First-principles data

* GaInPSb [#160]: PBE+D3(BJ) energy of formation -0.17 eV per atom
* GaIn2Sc3N6 [#12]: PET-OMAD-S (machine-learned potential) energy of formation -0.95 eV per atom
* ZrTiCo4Si4 [#12]: PET-OMat-S (machine-learned potential) energy of formation -0.71 eV per atom
* CrWTaAsP2 [#8]: SCAN (remark: doubtful: it includes the strain energy of another functional's geometry) energy of formation -0.37 eV per atom
* V2CrScO8 [#12]: PBE+U energy of formation -2.70 eV per atom
* SnHg2Zn2S5 [Imm2]: PBE energy of formation -0.38 eV per atom
* SrMgO2 [Pnma]: MACE-MPA-0 (machine-learned potential) energy of formation -2.75 eV per atom
* A15 V3Ge [#223]: SevenNet-l3i5 (machine-learned potential) energy of formation -0.34 eV per atom [experimental value: formation enthalpy -141.2 kJ/mol (cubic, 298 K)]
* Li4TaIr3O8 [R-3m]: vdW-DF2 energy of formation -1.67 eV per atom
* cubic perovskite AlYO3 [#221]: r2SCAN+rVV10 energy of formation -3.60 eV per atom [experimental value: AlYO3 (perovskite, Pnma): formation enthalpy -3.7589 eV/atom (298 K)]
* Al4Se3S [#156]: MACE-MPA-0+D3(BJ) (machine-learned potential) energy of formation -0.72 eV per atom
* Sn3AgAu2 [#167]: PBEsol energy of formation -0.15 eV per atom
* Pt4PdNi3Si8 [Pm]: PBE (remark: doubtful: it includes the strain energy of another functional's geometry) energy of formation -0.54 eV per atom
* GaIn3Se4 [#156]: PET-OMAD-S+D3(BJ) (machine-learned potential) energy of formation -0.43 eV per atom
* Pb2GeSn [#156]: PET-OMat-S (machine-learned potential) energy of formation 0.21 eV per atom
* Ni2PdPtSi4 [#6]: PBE (remark: doubtful: it includes the strain energy of another functional's geometry) energy of formation -0.51 eV per atom
* Zr4CP4 [#139]: PBEsol energy of formation -0.53 eV per atom
* Zr3HfCN3 [#38]: PBE (remark: doubtful: it includes the strain energy of another functional's geometry) energy of formation -1.61 eV per atom
* Ta2LiNaS6 [#155]: PBEsol energy of formation -0.96 eV per atom
* ZnO [P42/mnm]: MACE-MPA-0 (machine-learned potential) energy of formation -1.54 eV per atom [experimental value: ZnO (hexagonal, P63mc): formation enthalpy -350.5 kJ/mol (298 K)]
* Al2Ga3In3As8 [#156]: LDA (remark: doubtful: it includes the strain energy of another functional's geometry) energy of formation -0.28 eV per atom
* Tl6Co6Zr [#71]: PBE energy of formation 0.39 eV per atom
* cubic perovskite CsCaF3 [Pm-3m]: r²SCAN energy of formation -3.74 eV per atom
* TaWO4 [#113]: r²SCAN energy of formation -2.43 eV per atom